Computed values

Compound & Space group & Method & Result \\
\hline
gamma-Ca2SiO4 & Pnma & the study of doping limits (r2SCAN, against HSE06's band edges) & p-type doping limit above the valence-band top 0.61 eV; n-type doping limit below the conduction-band bottom 0.00 eV \\
Cd3TeSe2 & P3m1 & the study of doping limits (r2SCAN+rVV10, against HSE06's band edges) & p-type doping limit above the valence-band top -0.45 eV; n-type doping limit below the conduction-band bottom -0.69 eV \\
BaGa4O7 & P63/m & the study of doping limits (r2SCAN, against HSE06's band edges) & p-type doping limit above the valence-band top 1.07 eV; n-type doping limit below the conduction-band bottom 0.17 eV \\
Zn2TaN3 & Cmc21 & the study of doping limits (r2SCAN, against HSE06's band edges) & p-type doping limit above the valence-band top 1.27 eV; n-type doping limit below the conduction-band bottom 0.30 eV; higher doping limit 1.27 eV \\
K$_2$PtP$_2$ (potassium platinum phosphide) & Cmcm, #63 & the study of doping limits (r2SCAN+rVV10, against HSE06's band edges) & p-type doping limit above the valence-band top -0.73 eV \\
CaMgSeS & R3m, #160 & the study of doping limits (r2SCAN+rVV10, against HSE06's band edges) & p-type doping limit above the valence-band top -0.19 eV; n-type doping limit below the conduction-band bottom 0.23 eV; higher doping limit 0.23 eV \\
Sr2PdO3 & Immm & the study of doping limits (r2SCAN+rVV10, against HSE06's band edges) & p-type doping limit above the valence-band top -0.63 eV \\
MoTeSe & P$\bar{6}$m2, #187 & the study of doping limits (r2SCAN+rVV10, against HSE06's band edges) & p-type doping limit above the valence-band top -0.98 eV; n-type doping limit below the conduction-band bottom -1.21 eV \\
Lu2BeS4 & Pnma & the study of doping limits (r2SCAN, against HSE06's band edges) & p-type doping limit above the valence-band top 0.31 eV; n-type doping limit below the conduction-band bottom 0.26 eV \\
Ga$_4$SbP$_3$ & Pmn2$_1$, #31 & the study of doping limits (r2SCAN+rVV10, against HSE06's band edges) & p-type doping limit above the valence-band top -0.99 eV; n-type doping limit below the conduction-band bottom -0.04 eV \\
Mg$_4$CdO$_5$ (magnesium cadmium oxide) & I4/m, #87 & the study of doping limits (r2SCAN, against HSE06's band edges) & p-type doping limit above the valence-band top 0.27 eV; n-type doping limit below the conduction-band bottom 1.13 eV \\
CaSn$_3$O$_7$ (calcium tin oxide) & P$\bar{1}$, #2 & the study of doping limits (r2SCAN, against HSE06's band edges) & p-type doping limit above the valence-band top 1.68 eV; n-type doping limit below the conduction-band bottom -1.02 eV \\
ScInO$_3$ (scandium indium oxide) & Ibca, #73 & the study of doping limits (r2SCAN, against HSE06's band edges) & p-type doping limit above the valence-band top 0.89 eV; n-type doping limit below the conduction-band bottom -0.20 eV \\
cubic zinc sulfide & - & the study of doping limits (r2SCAN, against HSE06's band edges) & p-type doping limit above the valence-band top -0.36 eV; n-type doping limit below the conduction-band bottom 0.12 eV \\
Si$_2$SeS$_3$ & C2, #5 & the study of doping limits (r2SCAN+rVV10, against HSE06's band edges) & p-type doping limit above the valence-band top -0.73 eV; n-type doping limit below the conduction-band bottom -0.72 eV; higher doping limit -0.72 eV \\
pyrochlore cadmium pyrotantalate & - & the study of doping limits (r2SCAN, against HSE06's band edges) & p-type doping limit above the valence-band top 1.60 eV; n-type doping limit below the conduction-band bottom -0.31 eV \\
Ag3Zn2TaO6 & C2/m & the study of doping limits (r2SCAN, against HSE06's band edges) & p-type doping limit above the valence-band top 0.42 eV; n-type doping limit below the conduction-band bottom 1.21 eV; lower doping limit 0.42 eV \\
GeSi$_7$ & P6$_3$mc, #186 & the study of doping limits (r2SCAN, against HSE06's band edges) & p-type doping limit above the valence-band top -1.55 eV; n-type doping limit below the conduction-band bottom -1.22 eV \\
Ba2Si5N8 & Pmn21 & the study of doping limits (r2SCAN, against HSE06's band edges) & p-type doping limit above the valence-band top 0.09 eV; n-type doping limit below the conduction-band bottom 0.71 eV \\
LiCdInI$_4$ (lithium cadmium indium iodide) & Pnma, #62 & the study of doping limits (r2SCAN, against HSE06's band edges) & p-type doping limit above the valence-band top 1.01 eV; n-type doping limit below the conduction-band bottom 1.07 eV; lower doping limit 1.01 eV \\
NaLiSc$_2$Te$_4$ (sodium lithium scandium telluride) & R$\bar{3}$m, #166 & the study of doping limits (r2SCAN+rVV10, against HSE06's band edges) & p-type doping limit above the valence-band top -0.13 eV; n-type doping limit below the conduction-band bottom -0.38 eV \\
AlPS4 & P-42c & the study of doping limits (r2SCAN+rVV10, against HSE06's band edges) & p-type doping limit above the valence-band top 0.04 eV \\
monoclinic lanthanum vanadate & - & the study of doping limits (r2SCAN, against HSE06's band edges) & p-type doping limit above the valence-band top 1.74 eV; n-type doping limit below the conduction-band bottom 0.03 eV \\
LiMg$_3$InTe$_5$ (lithium magnesium indium telluride) & P1, #1 & the study of doping limits (r2SCAN+rVV10, against HSE06's band edges) & p-type doping limit above the valence-band top 0.96 eV; n-type doping limit below the conduction-band bottom 0.88 eV; lower doping limit 0.88 eV \\